- tantalum [Im3̄m, cubic], random substitution of tantalum by magnesium, 6.0 per 100 lattice sites, atoms at rest, averaged over directions: LDA + Kubo-Greenwood on PBEsol geometries ρ0 29.5 μΩ cm, concentration-normalised residual resistivity of the defects 4.9 μΩ cm per % of sites
- amorphous Rh65Ta35, melt-quenched, atoms at rest: LDA + Kubo-Greenwood on PBEsol geometries (remark: the same calculation in r2SCAN missed its lab check on glasses; a learned potential made the glass) ρ_res 164 μΩ cm
- Ir [Fm-3m], randomly placed Rh atoms on Ir sites, 5.8 per 100 lattice sites, atoms at rest, averaged over directions: PBEsol + Kubo-Greenwood (remark: the extrapolation to zero broadening is over 20% unsure; spin-orbit coupling, which is left out, would probably raise it) ρ0 0.92 μΩ cm, concentration-normalised residual resistivity of the defects 0.16 μΩ cm per % of sites
- scandium trialuminide [Pm3̄m, cubic], random substitution of scandium by niobium, 12.0 per 100 lattice sites, or 48% of the Sc sites, atoms at rest, averaged over directions: r2SCAN + Kubo-Greenwood on PBEsol geometries ρ0 48.4 μΩ cm, concentration-normalised residual resistivity of the defects 4.0 μΩ cm per % of sites
- nickel monosilicide [Pnma, orthorhombic], random substitution of nickel by niobium, 3.1 per 100 lattice sites, or 6% of the Ni sites, atoms at rest, averaged over directions: PBEsol + Kubo-Greenwood ρ0 94.9 μΩ cm, concentration-normalised residual resistivity of the defects 30 μΩ cm per % of sites
- aluminum [Fm3̄m, cubic], random substitution of aluminum by molybdenum, 12.0 per 100 lattice sites, atoms at rest, averaged over directions: LDA + Kubo-Greenwood on PBEsol geometries ρ0 96.9 μΩ cm, concentration-normalised residual resistivity of the defects 8.1 μΩ cm per % of sites
- Rh [Fm-3m], randomly placed Br atoms on Rh sites, 2.9 per 100 lattice sites, atoms at rest, averaged over directions: r2SCAN + Kubo-Greenwood on PBEsol geometries ρ0 11.9 μΩ cm, concentration-normalised residual resistivity of the defects 4.1 μΩ cm per % of sites
- Ni3Al [Pm-3m], randomly placed Al vacancies, 2.9 per 100 lattice sites, or 12% of the Al sites, begun with parallel moments, atoms at rest, averaged over directions, two spin channels in parallel: PBEsol + Kubo-Greenwood (remark: the extrapolation to zero broadening is over 20% unsure; may be somewhat high, as the method gives the perfect crystal a resistivity too; spin mixing could raise it; spin-orbit coupling, which is left out, would probably raise it; any ferromagnetism of this host is weak, and may not be real) ρ0 20.0 μΩ cm, concentration-normalised residual resistivity of the defects 6.9 μΩ cm per % of sites
- Ru [P63/mmc], randomly placed Ge atoms on Ru sites, 3.1 per 100 lattice sites, atoms at rest, averaged over directions: r2SCAN + Kubo-Greenwood on PBEsol geometries ρ0 23.6 μΩ cm, concentration-normalised residual resistivity of the defects 7.6 μΩ cm per % of sites
- nickel monoaluminide [Pm3̄m, cubic], random substitution of aluminum by gallium, 25.0 per 100 lattice sites, or 50% of the Al sites, atoms at rest, averaged over directions: LDA + Kubo-Greenwood on PBEsol geometries (remark: may be somewhat high, as the method gives the perfect crystal a resistivity too) ρ0 1.7 μΩ cm, concentration-normalised residual resistivity of the defects 0.068 μΩ cm per % of sites
- Ru₆₀Al₁₅O₂₅ with an amorphous structure, melt-quenched, atoms at rest: PBEsol + Kubo-Greenwood (remark: the same calculation in r2SCAN missed its lab check on glasses; its elements have begun to separate, so it may depend on the cell's size; a learned potential made the glass) ρ_res 189 μΩ cm
- Ru₃₆Al₂₄C₄₀ with an amorphous structure, melt-quenched, atoms at rest: LDA + Kubo-Greenwood on PBEsol geometries (remark: the same calculation in r2SCAN missed its lab check on glasses; the true value may be far higher, owing to localization; some light atoms bonded to each other; not fully relaxed; a learned potential made the glass) ρ_res 367 μΩ cm
- ruthenium aluminide [Pm3̄m, cubic], B atoms randomly occupying interstitial sites, 11.8 per 100 lattice sites, atoms at rest, averaged over directions: LDA + Kubo-Greenwood on PBEsol geometries (remark: not checked against measurements) ρ0 40.8 μΩ cm, concentration-normalised residual resistivity of the defects 3.5 μΩ cm per % of sites
- W₃₀Si₄₅C₂₅ with an amorphous structure, melt-quenched, atoms at rest: PBEsol + Kubo-Greenwood (remark: the same calculation in r2SCAN missed its lab check on glasses; glasses richer in Si come out far too low; some light atoms bonded to each other; a learned potential made the glass) ρ_res 275 μΩ cm
- tungsten [Im3̄m, cubic], random substitution of tungsten by rhodium, 3.0 per 100 lattice sites, atoms at rest, averaged over directions: LDA + Kubo-Greenwood on PBEsol geometries ρ0 17.6 μΩ cm, concentration-normalised residual resistivity of the defects 5.9 μΩ cm per % of sites
- CoSi2 [Fm-3m], randomly placed Cu atoms on Co sites, 2.9 per 100 lattice sites, or 9% of the Co sites, atoms at rest, averaged over directions: PBEsol + Kubo-Greenwood (remark: the extrapolation to zero broadening is over 20% unsure) ρ0 4.9 μΩ cm, concentration-normalised residual resistivity of the defects 1.7 μΩ cm per % of sites